DFT results

- Rb2HgSe2 in I4/mmm, #139: DFT-LDA mean electron mass 0.36 electron masses
- AuCuGa2TeSe3 in Cm, #8: GGA-PBEsol transverse speed of sound in a polycrystal 1.835 km/s, elastic Debye temperature 212.6 K
- YGaO2S in P4mm, #99: HSE06+BSE refractive index at 589 nm with excitons 2.287
- half-Heusler ScPtSb in F-43m: RPA@r²SCAN energy of formation -1.24 eV per atom
- SnHf2SiO8 in Cmmm, #65: PET-OMAD-S (machine-learned potential) (remark: without LO-TO splitting) top optical phonon 799 cm⁻¹
- MoW3 in Immm, #71, under biaxial strain of +1% in the (010) plane: EAM (force field) volume 16.1 Å³ per atom
- HfNi5Al4 in P4/mmm, #123: GGA-PBEsol volume 12.4 Å³ per atom
- Ag2AsS3 in Imm2, #44, -4.5% biaxial strain in (100), no Poisson relaxation: PET-OMat-S (machine-learned potential) (remark: without LO-TO splitting) top optical phonon 370 cm⁻¹
- TiSi3C4 in P-4m2, #115: GGA-PBEsol elastic Debye temperature 787.9 K
- AuInI4 in I-4, on the lattice of AgInI4: PBE0 calculated band gap 3.30 eV
- NbMo in Cmmm: vdW-DF3-opt2 volume 16.5 Å³ per atom
- Mg3HgTe4 in Pm, #6: DFT-LDA hole mass (harmonic mean over directions) 0.280 m_e
- BaPtGaSn2 in Fmm2, #42: PET-OMat-S (machine-learned potential) volume 26.0 Å³ per atom
- Cu2ZnICl3 in Cm, #8: GFN1-xTB (tight binding) calculated band gap 2.70 eV
- Cd3Mg2SSe4 in R3m, #160: SevenNet-l3i5 (machine-learned potential) volume 28.0 Å³ per atom
- SrPtAs in P-6m2: GGA-PBEsol energy of formation -1.01 eV per atom
- Al2AsSb in P-4m2, #115, under biaxial strain of -2.4% in the (001) plane: r2SCAN meta-GGA (remark: without LO-TO splitting) top optical phonon 379 cm⁻¹
- ZrPt2S2Te4 in P3m1, #156, under biaxial strain of +0.75% in the (0001) plane: HISS calculated band gap 0.00 eV
- ScPtPdIn in F-43m: GGA-PBEsol bulk modulus 150 GPa
- K3Ta2BiO9 in P-3m1, #164, under biaxial strain of +0.75% in the (0001) plane: HSE06 hybrid DFT lattice constant a 5.745 Å, lattice constant c 6.951 Å, density 6.955 g/cm³, mean distance to the nearest neighbour 2.167 Å, shortest distance from O to its first shell of neighbours 1.983 Å, longest distance from O to its first shell of neighbours 2.083 Å
- CaInSe2 in P4/mmm, #123: PET-OMAD-S (machine-learned potential) bulk modulus 50 GPa
- NaMgIrH6 in F-43m: GGA-PBEsol elastic constant C44 35.83 GPa, Poisson's ratio (Hill average) 0.239, longitudinal speed of sound in a polycrystal 4.476 km/s, transverse speed of sound in a polycrystal 2.621 km/s, elastic Debye temperature 420.8 K
- ScAlN2 in P3m1, -2.25% uniaxial strain along [11-20], other dimensions held: evGW@r²SCAN calculated smallest direct gap 5.112 eV
- MgZnCdO3 in P1, #1: DFT-LDA volume 12.9 Å³ per atom